Calculated properties

A Ga atom (in C2H6Ga; bonded to 2 C, and to As of the surface) of reacted GaMe3 (split into C2H6Ga (on As) and CH3 (on Ga)) on clean (110) surface of GaAs (adsorbate coverage of 0.74 per nm²) was studied in r2SCAN on r2SCAN+rVV10 geometries (remark: other products may be lower), where its ground-state QTAIM charge of Ga equals 1.09 e, its atoms-in-molecules (AIM) charge on Ga with the core vacancy present and its charge counted equals 1.16 e and its ΔN_Bader of the adsorbate (core-hole state minus ground state, overestimates charge transfer) equals 0.56.